* a-Zn₂SiO₄, reaction Si-O + HCl → Si-Cl + H-O of one molecule with one Si-O bond, at a representative 1.61 Å Si–O bond, with the attacked Si coordinated by 4 O, and the leaving O by 1 Si and 2 Zn at 108° and 143° to that bond: r2SCAN+rVV10 (remark: this method missed its lab check on reaction energies; a learned potential made the glass; other bonds change too; the search is unsure in glasses with a metal; the molecule falls apart with no barrier; the attacked bond doesn't fully break; includes a lasting rearrangement of the glass) Gibbs free energy of reaction at 25 °C with each gas at 1 bar 1.49 eV, Gibbs free energy of reaction at 400 °C with each gas at 1 bar 2.08 eV, Gibbs free energy of reaction at 900 °C with each gas at 1 bar 2.83 eV
* amorphous Si₄₀O₄₀N₁₈C₁₀H₁₄ cell representing SiOCN with 11 at.% H, reaction Si-C + HCl → Si-Cl + H-C of one molecule with one Si-C bond, for a 1.88 Å Si–C bond picked as representative, Si environment 2 O + 1 N + 1 C, leaving C attached to 4 Si at 105°, 111° and 122° to the bond: r2SCAN+rVV10 (remark: this method missed its lab check on reaction energies; the glass is a bond-switching model) Gibbs free energy of reaction at 25 °C with each gas at 1 bar 1.13 eV, Gibbs free energy of reaction at 400 °C with each gas at 1 bar 1.75 eV, Gibbs free energy of reaction at 900 °C with each gas at 1 bar 2.56 eV